Computed values

Formula, Space group, System, Method, Remark, Result
Zn3CoN, P4/mmm, +2% strain applied along the [001] axis, r2SCAN+SOC, -, DOS near E_F (about ±0.2 eV) 0.282 states/eV per atom; highest spin magnetic moment among all atomic sites 0.966 μB; maximum absolute site-resolved orbital moment m_orb 0.036 μB
Ag2Ru5, I4/mmm, -, DFT-PBEsol, -, DOS near E_F (about ±0.2 eV) 1.029 states/eV per atom
Rh4NiPtAl6, I4/mmm, -, PET-OMat-S (machine-learned potential), without LO-TO splitting, highest optical phonon frequency at Γ 358 cm-1
Mn2Fe2HfZrSi4, C222, -, DFT-PBEsol, -, ΔH_f -0.7 eV per atom